Formula; Space group; System; Theory; Remark; Result
otherwise clean Si0.25Ge0.75(001)-2×1; -; band of the Si-H stretch of SiH bonded to two Ge and Si (2 modes per cell) at the reacting site before the step H* + H* → H2(g) (at the two atoms of one dimer (Si-H and Si-H)), 2.5 nm² cell; DFT (PBEsol); -; harmonic wavenumber (intensity-weighted mean) 2092 cm-1
inward diffusion of O at the ferromagnetic Ni(111) surface; -; the most weakly bound atom of an adsorbed layer of 4.2 O atoms/nm² (2 per cell), with the others left on the surface, from its most stable site up to 2.15 Å deep to that 2.15 to 4.3 Å deep; r2SCAN+rVV10 on rescaled rev-vdW-DF2 geometries; "not checked against measurements; not the effective barrier, as the route passes a lower minimum that would trap the atom"; energy of the saddle point relative to the starting site (without zero-point energy) 1.28 eV
Al7BN8; Cm; Si dopant on a N site (Si_{N}), an ordered alloy, on the 2a site with 1 B + 3 Al neighbours at a mean 1.83 Å; DD-RSH-CAM; "an unsure finite-size correction; a charge may not be stable; this method missed its lab check"; "transition level above valence band (+5/+4) 2.58 eV; transition level below conduction band (+5/+4) 3.31 eV"
isolated Ni atom adsorbed at the B-type ledge of Pd(111) (triangular microfacet geometry); -; -; r2SCAN+rVV10; "this method missed its lab check on metal adatoms; the slab's magnetism may be an artefact"; adsorption energy at the step's foot, from the free atom (negative if bound) -4.490 eV